* rhombohedral potassium metaniobate [R3m, #160], -4.5% biaxial strain parallel to (11-20), zero out-of-plane strain: HSE06 computed minimum vertical band gap 4.243 eV, m_h* (harmonic average over directions) 1.355 m0, energy difference ΔE with respect to the unstrained lattice 59.38 meV/atom, ⟨σ_∥⟩ (tension positive) -19.75 GPa
* ThCs₂Br₆ [Fm-3m, #225], lattice parameters set to Cs₂ThI₆ values: r²SCAN computed minimum vertical band gap 4.542 eV
* GaAl4AsSb4 [Cm]: PBEsol computed minimum vertical band gap 0.949 eV
* HfRb₄S₄ [I-42m, #121], P = 1 GPa: DSH computed minimum vertical band gap 5.121 eV
* ordered AlP₀.₅As₀.₅ [R3m, #160], -1.6% (10-10) biaxial strain: mBEEF computed minimum vertical band gap 2.727 eV
* ordered Ga₀.₂₅Al₀.₇₅As₀.₅P₀.₅ [Pm, #6], uniaxial strain ∥ [010]: -4.5%, transverse dimensions constant: rev-vdW-DF2 computed minimum vertical band gap 1.088 eV
* HgPb4S3Se2 [I4/mmm]: r²SCAN computed minimum vertical band gap 1.116 eV
* InK₃F₆ [I4/m, #87]: TASK computed minimum vertical band gap 8.692 eV
* C₂₀H₁₄N₂S₆ [P2₁/c, #14]: HSE06+D3(BJ) computed minimum vertical band gap 1.693 eV
* PbC₂O₄ (lead(II) oxalate) [C2/c, #15]: B1WC computed minimum vertical band gap 4.215 eV
* Mg2Sc3GaO8 [R-3m]: PBEsol computed minimum vertical band gap 3.652 eV
* C₆H₈Cl₂N₂Ni [P2/c, #13]: HSE06 computed minimum vertical band gap 3.741 eV
* YCaNa₃Te₄ [P-43m, #215]: GW (G0W0 from PBEsol) computed minimum vertical band gap 3.787 eV
* Ba₆K₃SbAs₂O₃ [C2/m, #12]: LDA computed minimum vertical band gap 0.347 eV
* C₆H₆N₄O₂ [P-1, #2], P = 6 GPa: r²SCAN+D3(BJ)-ATM (remark: doubtful: the cell isn't fully relaxed) computed minimum vertical band gap 2.563 eV
* InMg₂SbO₆ [R3, #146], [0001] axis strained uniaxially by +1%: HSE06 computed minimum vertical band gap 4.145 eV, median optical transition energy E_med 11.33 eV, energy difference ΔE with respect to the unstrained lattice 0.737 meV/atom, σ_uniaxial (tensile > 0) 2.283 GPa